DFT results

At the r2SCAN+rVV10 level, the reaction La-O + H2O → La-OH + H-O of one molecule with one La-O bond in amorphous LaAlO3 (at one 2.5 Å bond picked as typical, with the attacked La bonded to 8 O, and the leaving O to 1 Al and 3 La at angles of 92°, 98° and 104° to the bond, at the transition state) (remark: a learned potential made the glass; other bonds change too; the attacked bond doesn't fully break; a higher saddle may lie on the way) shows an atoms-in-molecules (AIM) charge on the La undergoing attack of 2.12 e, a net atomic charge of the leaving O from Bader analysis of -1.49 e, a net atomic charge of the molecule's O from Bader analysis of -1.34 e and a transferred-H Bader charge of 0.60 e.